First-principles data

Janus 2H MoSSe monolayer (no substrate) with substitutional Se_Mo; HSE06 hybrid DFT; stable charge state at midgap Fermi level: 0.00 e; highest accessible stable charge state q: 1 e; lower limit of the stable charge-state range: -1 e
gas-phase dissociation MgCp(SMe) → MgCp + SMe; ωB97M-V//ωB97X-D3(BJ) (remark: not checked against measurements); ΔE_diss(0 K): 3.34 eV
amorphous indium-gallium oxide (2:1 In:Ga), O atom (bonded to 3 In and 1 Ga; 2.58 Å from the defect) at interstitial H (charge -1; as a hydroxyl; nearest metals In at 2.4 Å, In at 2.5 Å, In at 2.6 Å, Ga at 2.8 Å and In at 3.1 Å); r2SCAN meta-GGA (remark: not checked against measurements; a learned potential made the glass; the structure isn't a minimum in HSE06; it may ionize in a larger cell; metals trap two of the electrons, and in HSE06 such forms are almost never as stable as charge +1; without the cell's charged background, about 0.2 eV higher per unit of positive charge; with the core hole its sign may differ); initial-state oxygen 1s core-electron binding energy minus its mean value in the film without defects: -0.23 eV; initial-state oxygen 1s core-electron binding energy minus that of the same atom without the defect: -0.31 eV
clean CoSi₂(111) surface with Si–Co–Si trilayer termination, Mo atom (in Cl3Mo; bonded to 3 Cl, and to 4 Si and 3 Co of the surface) of reacted MoCl5 (split into Cl3Mo (on Co and Si), Cl (on Co and Si) and Cl (on Si)), coverage 0.91 per nm²; RPBE ΔSCF on r2SCAN+rVV10 geometries (remark: not checked against measurements; other products may be lower; less sure for a transition metal in a compound); Mo 3d5/2 core-level shift vs. Mo bonded to 6 C in gaseous molybdenum hexacarbonyl (adsorbate-free surface work function added): -2.16 eV